SnInY2 [Amm2]; HSE06 (remark: doubtful: it includes the strain energy of another functional's geometry); E_f -0.78 eV atom⁻¹
MgCaLi2Br5Cl [P1]; PET-MAD-S 1.6+D3(BJ) (machine-learned potential); E_f -2.11 eV atom⁻¹
TiSi [Cmcm]; RPA@r2SCAN; E_f -0.69 eV atom⁻¹; vs expt.: TiSi (Pnma): formation enthalpy = -39.2 kcal/mol (298 K)
Lu5ScBi3Te3 [Cm]; HSE06; E_f -1.12 eV atom⁻¹
In4PBiSb2 [Amm2]; r2SCAN; E_f -0.18 eV atom⁻¹
IrKSe2 [R3m]; r2SCAN; E_f -0.76 eV atom⁻¹
TlCuGeS4 [I-4]; r2SCAN; E_f -0.38 eV atom⁻¹
Sn2Zr [Cmcm]; MACE-MPA-0 (machine-learned potential); E_f -0.42 eV atom⁻¹
HfSi6C2Ge5 [R3m]; optB88-vdW (remark: doubtful: it includes the strain energy of another functional's geometry); E_f 0.16 eV atom⁻¹
MgZnGeO4 [Cmc21]; LDA (remark: doubtful: it includes the strain energy of another functional's geometry); E_f -2.22 eV atom⁻¹
TiZr2HfN4 [Pmm2]; mBEEF (remark: doubtful: it includes the strain energy of another functional's geometry); E_f -1.81 eV atom⁻¹
Al2SrGe2O8 [P-3]; WC (remark: doubtful: it includes the strain energy of another functional's geometry); E_f -2.45 eV atom⁻¹
V2ZrO4 [Imma]; HSE06; E_f -2.93 eV atom⁻¹
Ir3Zn [P4/mmm]; vdW-DF-cx; E_f -0.05 eV atom⁻¹
ordered AlAs0.75Sb0.25 [R3m]; MS-B86bl; E_f -0.42 eV atom⁻¹
TiPtGe [P63/mmc]; SCAN+rVV10; E_f -0.96 eV atom⁻¹
Bi4Mg4RbCs3 [I4mm]; LDA (remark: doubtful: it includes the strain energy of another functional's geometry); E_f -0.55 eV atom⁻¹
Zn6STe5 [C222]; PBEsol; E_f -0.45 eV atom⁻¹
Zr8SnGe3 [I4mm]; PBEsol; E_f -0.67 eV atom⁻¹
AgAl2S3I [Cm]; r2SCAN; E_f -1.00 eV atom⁻¹
ZnGaYLa [F-43m]; PET-OMAD-S (machine-learned potential); E_f -0.49 eV atom⁻¹
Al3Ru2Cd [P4/mmm]; HSE06; E_f -0.62 eV atom⁻¹
Al2Ga2In3P7 [I-4m2]; vdW-DF3-opt1; E_f -0.37 eV atom⁻¹
CaMgGa2 [Fm-3m]; r2SCAN; E_f -0.34 eV atom⁻¹
PdTeSe [P3m1]; optB86b-vdW; E_f -0.32 eV atom⁻¹
TiGeSi [C2/c]; mBEEF (remark: doubtful: it includes the strain energy of another functional's geometry); E_f -0.42 eV atom⁻¹
WVSi2C4 [P3m1]; PET-OMAD-S (machine-learned potential); E_f 0.09 eV atom⁻¹
ZnY2BaSe5 [I4/mcm]; PET-MAD-S 1.6 (machine-learned potential); E_f -1.91 eV atom⁻¹
RhCo4 [I4/m]; SevenNet-l3i5 (machine-learned potential); E_f 0.03 eV atom⁻¹
RhRuHf2 [Fm-3m]; HSE06 (remark: doubtful: it includes the strain energy of another functional's geometry); E_f -0.96 eV atom⁻¹
CuHgTlTe3 [Cm]; LDA (remark: doubtful: it includes the strain energy of another functional's geometry); E_f -0.09 eV atom⁻¹
Mg2HfO4 [C2/m]; SCAN; E_f -3.35 eV atom⁻¹